Calculated properties

## vacancy-ordered double perovskite I6PdRb2
r2SCAN+rVV10 results
elastic shear modulus: 6.9 GPa
Young modulus: 18.3 GPa
Poisson's ratio ν: 0.32
density: 5.00 g/cc
bulk modulus under hydrostatic loading: 16.6 GPa
Ranganathan–Ostoja-Starzewski anisotropy index: 1.1

## tetragonal strontium magnesium platinum germanide Sr2MgPt4Ge3 (space group P-4m2)
r2SCAN meta-GGA results
elastic shear modulus: 22.3 GPa
Young modulus: 62.5 GPa
Poisson's ratio ν: 0.40
density: 9.97 g/cc
bulk modulus under hydrostatic loading: 102 GPa
Ranganathan–Ostoja-Starzewski anisotropy index: 2.7

## tetragonal barium strontium indium oxide Ba2SrIn2O6 (space group I4/mmm)
r2SCAN meta-GGA results
elastic shear modulus: 46.8 GPa
Young modulus: 122 GPa
Poisson's ratio ν: 0.30
density: 6.26 g/cc
bulk modulus under hydrostatic loading: 103 GPa
Ranganathan–Ostoja-Starzewski anisotropy index: 0.68

## ZrNiAl-type AlPdTb
r2SCAN meta-GGA results
elastic shear modulus: 35.2 GPa
Young modulus: 94.7 GPa
Poisson's ratio ν: 0.34
density: 8.16 g/cc
bulk modulus under hydrostatic loading: 101 GPa
Ranganathan–Ostoja-Starzewski anisotropy index: 0.65

## monoclinic Rh-Cu-Zn compound RhCu2Zn6 (space group C2/m)
r2SCAN meta-GGA results
elastic shear modulus: 44.0 GPa
Young modulus: 119 GPa
Poisson's ratio ν: 0.35
density: 8.72 g/cc
bulk modulus under hydrostatic loading: 129 GPa
Ranganathan–Ostoja-Starzewski anisotropy index: 2.3

## triclinic NaO6Si2Tb (space group P-1)
r2SCAN meta-GGA results
elastic shear modulus: 45.8 GPa
Young modulus: 115 GPa
Poisson's ratio ν: 0.25
density: 3.93 g/cc
bulk modulus under hydrostatic loading: 76.1 GPa
Ranganathan–Ostoja-Starzewski anisotropy index: 0.81

## tetragonal Co-Ru compound Co3Ru (space group I4/mmm)
r2SCAN meta-GGA results
elastic shear modulus: 82.1 GPa
Young modulus: 218 GPa
Poisson's ratio ν: 0.33
density: 9.71 g/cc
bulk modulus under hydrostatic loading: 210 GPa
Ranganathan–Ostoja-Starzewski anisotropy index: 2.7

## monoclinic barium tin germanide Ba3Sn4Ge2 (space group C2/m)
r2SCAN meta-GGA results
elastic shear modulus: 24.2 GPa
Young modulus: 60.5 GPa
Poisson's ratio ν: 0.25
density: 5.72 g/cc
bulk modulus under hydrostatic loading: 39.6 GPa
Ranganathan–Ostoja-Starzewski anisotropy index: 1.6